DFT results

orthorhombic CoMoW2B3 (001) (No. 63), top layer half a plane of Co, then WB
functional: DFT-r2SCAN
outward relaxation of surface Co atoms relative to the slab center: -0.19 Å

rhombohedral W2Ba3O9 (No. 167), K_Ba center
functional: r2SCAN with HSE06 band edges
no. of unpaired electrons for defect charge +1: 0.00
no. of unpaired electrons for defect charge 0: 1
no. of unpaired electrons for defect charge -1: 0.00

monoclinic SnHf3O8 (No. 3), Al_Sn center
functional: r2SCAN with HSE06 band edges
transition level ε(-/0) measured from the VBM: 1.45 eV
transition level ε(-/0) measured down from the CBM: 4.06 eV

rhombohedral Be17Nb2 (01-12) (No. 166), top layer 3 Be, then 3 Be and NbBe3 and, on the other side, top layer 3 Be, then NbBe3
functional: DFT-r2SCAN
γ_avg: 2.80 J/m²
average of the principal surface stresses (mean of both faces, tension positive): 1.3 N/m

SrSnS3 (Pnma), interstitial H
functional: DD-RSH-CAM
remark: further charges may be stable
transition level ε(0/+) measured from the VBM: 1.87 eV
transition level ε(0/+) measured down from the CBM: 0.06 eV
transition level ε(-/0) measured from the VBM: 1.88 eV
transition level ε(-/0) measured down from the CBM: 0.05 eV

2H-MoS2 (No. 194), H_i–H_i complex
functional: DFT-HSE06
μ_spin(q = 0): 0 μB

full-Heusler MnCo2Si
functional: DFT-r2SCAN
magnetic moment on the cobalt atom: 1.08 μB
magnetic moment on the manganese atom: 3.08 μB
magnetic moment on the silicon atom: -0.07 μB
experimental value: ordered moment 0.75 μB (Heusler, for Co), ordered moment 3.57 μB (Heusler, for Mn)

CuAu-I ordered In0.5Ga0.5As, Mg_Ga center
functional: r2SCAN+rVV10 with HSE06 band edges
transition level ε(-/0) measured from the VBM: 0.02 eV
transition level ε(-/0) measured down from the CBM: 0.68 eV

monoclinic TiBa2S4 (No. 11), La_Ba center, site 2e, (x, y, z) = (0.21, 0.25, 0.04), μ limit with the lowest defect E_form
functional: r2SCAN+rVV10 with HSE06 band edges
remark: further charges may be stable
formation energy E_f of the defect with charge +1 for a Fermi level at the top of the valence band: -1.63 eV
formation energy E_f of the defect with charge 0 for a Fermi level at the top of the valence band: 0.88 eV

monoclinic TiS3 (No. 11)
functional: r2SCAN+rVV10
E_exf per unit area: 21.9 meV/Å^2
energy cost per atom of exfoliating a layer: 47 meV per atom
ionization potential (IP) of the isolated layer: 5.59 eV
electron affinity of the monolayer: 5.07 eV
overall nucleus-to-nucleus thickness of the 2D sheet: 5.67 Å

β-Si3N4 (P63/m), Ge on Si's site next to Mg on Si's site
functional: PBE0
remark: Ge_Si–Mg_Si(-2) is lower with its parts further apart
transition level ε(2-/-) measured from the VBM: 1.89 eV

triclinic KC6O3NH2Cl2 (No. 2)
functional: r2SCAN+rVV10
E_exf per unit area: 12.6 meV/Å^2
energy cost per atom of exfoliating a layer: 12 meV per atom
ionization potential (IP) of the isolated layer: 5.55 eV
electron affinity of the monolayer: 4.06 eV
overall nucleus-to-nucleus thickness of the 2D sheet: 14.03 Å

orthorhombic C8H24Cl4N2Pb (110) (No. 36), top layer half a plane of H, then H (out of 3 H), H (out of H2Cl), C, C (out of CCl), half a plane of H, H, half a plane of H, half a plane of H, C, Cl (out of CCl), C, H, HCl (out of H2Cl), 2 H (out of 3 H), half a plane of H and Pb, from the bulk band edges
functional: DFT-HSE06
ionization energy: 6.10 eV

CaCu2F8 (I422), (101) surface, ending in F over F, from the bulk band edges
functional: DFT-r2SCAN
ionization energy: 10.02 eV

rock-salt CaSe (Fm-3m), F on Se's site
functional: r2SCAN+rVV10 with HSE06 band edges
no. of unpaired electrons for defect charge +1: 0.00
no. of unpaired electrons for defect charge 0: 1

rhombohedral TaLiO3 (No. 161), diffusion of interstitial W, rhombohedral, net charge +6
functional: DFT-r2SCAN
remark: In r2SCAN a form with the displaced host atom further from the guest, or the host further rearranged, lies up to 0.2 eV below the lowest compact form; In r2SCAN the search met a form with two or more host atoms on other elements' sites, 3.4 eV under the path's top; The lowest form's or the saddle's largest moves, in the smaller cell and then in HSE06, add up to over 0.8 Å, so HSE06's value is less sure
E_mig for 3D diffusion: 4.52 eV

Ba2SiSe4 (P21/m), interstitial Se
functional: r2SCAN+rVV10 with HSE06 band edges
emission linewidth at 300 K for hole capture by the -2 charge state: 0.46 eV

diamond cubic Si, Se_Si–Sb_Si complex
functional: DFT-r2SCAN
binding energy ((Sb_Si–Se_Si)^{••} from Sb_Si^{•} + Se_Si^{•}, positive if bound): -0.27 eV
binding energy ((Sb_Si–Se_Si)^{•} from Sb_Si^{•} + Se_Si^{×}, positive if bound): 0.45 eV

BaS6 (Pbca)
functional: r2SCAN+rVV10
calculated E_gap: 1.27 eV

monoclinic AlAgTeSe (11-1) (No. 9), top layer Te, then Al, from the bulk band edges
functional: r2SCAN+rVV10
ionization energy: 5.68 eV

Hf0.75Nb0.25O2 (No. 14), random-alloy phase
functional: DFT-HSE06
calculated E_gap: 1.53 eV

monoclinic HfTe3 (No. 11), neutral Va_Te center, lattice site 2e, (x, y, z) = (0.07, 0.25, 0.83), at the Te-rich chemical potential
functional: r2SCAN+rVV10
defect formation energy without geometry optimisation: 1.24 eV

monoclinic Ga2Te3 (No. 9), Ga_Te center, at (0.13, 0.42, 0.36), Wyckoff 4a
functional: r2SCAN+rVV10 with HSE06 band edges
remark: further charges may be stable
spectral width of the emission at T = 300 K (e⁻ capture, initial q = +1): 0.32 eV

rhombohedral YRbO2 (No. 166), C_O center, in the growth limit that most favours this defect
functional: r2SCAN with HSE06 band edges
remark: further charges may be stable
formation energy E_f of the defect with charge -2 for a Fermi level at the top of the valence band: 12.46 eV